DFT results

CH on the mixed aluminum/nickel-terminated NiAl (110) surface / rev-vdW-DF2 (remark: this method missed its lab check) / reaction energy of formation from gaseous CH4 and gaseous H2 1.44 eV
initially clean anatase TiO2(101) after substitution of 0.9 O atoms per nm², each by 2 F, simulation cell with a 1.16 nm² cross-section parallel to the surface / r²SCAN+rVV10 / avg. Bader partial charge prior to modification, surface Ti binding 1 added F 2.33 e / mean QTAIM (Bader) atomic charge of surface Ti in the modified surface, 1 added F attached 2.38 e / mean Ti–O back-bond length before modification, for back bonds that stay intact, surface Ti bonded to 1 of the added F 1.999 Å / mean d(Ti–O) of intact back bonds, post-modification, surface Ti with 1 added F 1.941 Å
monoclinic HfO2(-111) hydroxylated to 2.3 bridged and 2.3 terminal OH groups/nm², C atom (in C9H24HfN3; bonded to 3 H and C; one of 3 alike) of the adsorbed product of the step O-H* + Hf(NEtMe)4 → O-Hf(NEtMe)3* + HNEtMe, surface coverage 0.76 nm⁻² / PBEsol ΔSCF on r²SCAN+rVV10 geometries (remark: its lab check passed, but had no case like this; the product may have lower forms) / C 1s core ionization energy (relative to the vacuum level of the surface with no adsorbate, calibrated using one experimental peak) 289.96 eV
model SiOCH: methylated a-SiO2, 2.8 Si-CH3 nm⁻², 1.4 OH nm⁻², reaction O-H* + Ta(NMe2)5 → O-Ta(NMe2)4* + HNMe2 (Ta(NMe2)5 = pentakis(dimethylamido)tantalum), cell footprint 1.45 nm² / r²SCAN+rVV10 (remark: one patch of a glass that a learned potential made; the slab may have a lower form) / newly formed Ta-O bond length in the product 1.97 Å
gas-phase reaction NbBr5 → NbBr4 + Br / r²SCAN-D4//PBE0-D3(BJ) (remark: not checked against measurements) / enthalpy of reaction at 298 K 229.8 kJ/mol
gaseous SiCl3(OSiH3), name: trichloro(siloxy)silane / PBE0-D3(BJ)//ωB97X-D3(BJ) (remark: not checked against measurements) / vertical ionization energy 11.09 eV / adiabatic ionization energy 10.38 eV / adiabatic electron affinity (AEA) 0.58 eV / anion VDE 2.86 eV
polar orthorhombic (Pca21) HfO2 with Fe on 6.25% of the cation sites and compensating vacancies on 1.56% of the O sites, stress-free, one quasi-random Hf30Fe2O63 cell, uniform polarization reversal through the tetragonal structure / r²SCAN+rVV10 (remark: not checked against measurements; the tetragonal structure is distorted) / ΔEsw (switching barrier) 61.1 meV per formula unit / energy difference between the reversed and initial states at fixed dopant positions 5.7 meV per formula unit / half of the polarisation reversal 2P_s along the c-axis 50.1 μC/cm²
alpha-Al2O3 (R-3c), Ru on Al's site, charge -1, no free-carrier scattering, 1e20 defects/cm³ / PBEsol (partly with r²SCAN force constants) + T-matrix and Boltzmann transport (remark: the same calculation in r2SCAN missed its lab check on dopants that give free carriers; the defect's scattering is probably a little low) / mean phonon relaxation rate due to defect scattering at 2 THz 1.3 ns⁻¹ / mean phonon relaxation rate due to defect scattering at 3 THz 8.3 ns⁻¹ / mean phonon relaxation rate due to defect scattering at 4 THz 38 ns⁻¹ / mean phonon relaxation rate due to defect scattering at 6 THz 200 ns⁻¹ / mean phonon relaxation rate due to defect scattering at 8 THz 140 ns⁻¹ / mean phonon relaxation rate due to defect scattering at 12 THz 130 ns⁻¹
bixbyite In2O3 (Ia-3), vacancy of In, charge +2, spin 3/2, on the In site with 6 O at a mean 2.19 Å, about C2 symmetry, nucleus: In with 5 O at 2.10 to 2.19 Å, 4.57 Å from the atom with the most spin, mean of 2 alike / hybrid DFT (HSE06) (remark: a lower, rearranged state exists; the state is in doubt; the ground state is unsure; the isotropic part lacks core polarization) / A(¹¹⁵In) principal value (smallest in magnitude) -9.25 MHz / ¹¹⁵In A-tensor principal component (middle in magnitude) -9.91 MHz / A(¹¹⁵In) principal value (largest in magnitude) -10.2 MHz
low-density amorphous InGaZnO4 (4.75 g/cm³), Ga atom (bonded to 4 O; 3.10 Å from the defect) at interstitial H (charge -1; as H on metal; nearest metals In at 1.9 Å, Zn at 1.9 Å, In at 2.3 Å, Ga at 3.1 Å and In at 3.3 Å) / HSE06 on r²SCAN geometries (remark: such values missed their lab check; a learned potential made the glass; usually not the lowest form at this charge; includes a lasting rearrangement of the glass) / C_Q(⁷¹Ga) 24.0 MHz
the reaction cyclo[CH2CH2CH2CH2CH2CH]* → cyclo[CH2CH2CH2CH2CHCH]* + H* on Mo(111) / optB88-vdW//rev-vdW-DF2 (remark: not checked against measurements) / energy of reaction with all species adsorbed separately -0.34 eV
silicon, pair made of an oxygen interstitial and a platinum substitutional, charge -1, spin 1/2, about Cs symmetry, nucleus: Si with 4 Si at 2.33 to 2.37 Å, 3.99 Å from the atom with the most spin, mean of 2 alike / hybrid DFT (HSE06) (remark: sensitive to the k-mesh) / spin-up minus spin-down electron count in the atom's Voronoi cell 0.020 electrons / PAW-sphere s spin population of the atom 0.002 electrons / atomic p spin population ρp (PAW sphere) 0.009 electrons
NH3 adsorbed on Ir(111) precovered with 5.8 NH per nm², 1.03 nm² cell / rev-vdW-DF2 (remark: this method missed its lab check on clean surfaces) / energy of adsorption (negative = exothermic) -0.66 eV / weakening of adsorption relative to the clean surface (positive if weaker) 0.65 eV
threefold-coordinated Ga with a dangling bond, bonded to two As and one O, near the interface of Al2O3 on the Ga-terminated GaAs(001) surface, 0.8 Å into the GaAs from interface 1, the upper cation-terminated (001) face of GaAs against Al2O3, total charge 0, reaction: Ga• + H2 → Ga-H + H / DFT (r2SCAN) (remark: one path at one site in one model; the released atom ends up bonded, not free; the H2 is bound to the site; not checked against measurements) / energy of the initial state with respect to the neutral dangling bond plus free H2 0.45 eV / saddle-point energy relative to the neutral dangling bond and H2 at infinite separation 1.12 eV / final-state energy on the reaction path, measured from the unreacted neutral dangling bond and isolated H2 0.31 eV / energy of the separated products relative to the separated reactants 1.49 eV
Pca2₁ HfO2 with 12.5% Er on cation sites, compensated by vacancies on 3.12% of O sites, zero stress, single Hf28Er4O62 SQS, lowest-energy unconstrained switching path found, 32 f.u. reversed / r²SCAN+rVV10 (remark: not checked against measurements; its saddle is one of uniform reversal) / ΔEsw (switching barrier) 35.8 meV per formula unit
a-Si3N4 surface bearing 4.3 NH2 groups and 4.3 NH groups per nm², reaction Ru(tmm)(CO)3 → Ru(tmm)(CO)2* + CO (Ru(tmm)(CO)3 = tricarbonyl(trimethylenemethane)ruthenium) at a full inhibitor layer of hexafluoroacetylacetone (enol) (bound by Hhfac + NH2* → C5HO2F6* + NH3; 1.7 per nm²), in-plane cell area 1.16 nm², pressure of the gas 10 Pa / transition-state theory on rev-vdW-DF2//r²SCAN+rVV10 (remark: not checked against measurements; an unconfirmed saddle; its edge-sharing tetrahedra may be unusually reactive; one patch of a glass that a learned potential made; the slab has a lower form; with estimated vibrations) / common logarithm of the net per-site reaction rate in s⁻¹ at 150 °C, competition from other reactions ignored -26.6 / common logarithm of the net per-site reaction rate in s⁻¹ at 250 °C, competition from other reactions ignored -21.5 / common logarithm of the net per-site reaction rate in s⁻¹ at 350 °C, competition from other reactions ignored -18.1